compound	symmetry	system	functional	remark	result	measured
rhombohedral yttrium orthoaluminate	R-3c, no. 167	zinc at the aluminum position (ZnAl), 1/8 substitution	DFT (LDA)	doubtful: it includes the strain energy of another functional's geometry	substitution energy 6.89 eV	-
WMoGeSi3	Amm2	(010) surface, 4.6 Å film	PBE+rVV10L	-	computed band gap 0.00 eV	-
wurtzite indium phosphide(11-20)	P6₃mc, no. 186	t_film = 10.4 Å	HSE06@PBE	-	electron affinity 3.78 eV	InP (zincblende, F-43m): electron affinity 4.35 eV (300 K)
tetragonal V₂AlO₄	I4₁/amd, no. 141	neutral aluminum-on-vanadium antisite defect (Al_V), periodic cell with 28 atoms	DFT-PBE	-	mean outward shift of the defect site's first shell of neighbours -0.119 Å; largest shift of a host atom 0.143 Å	-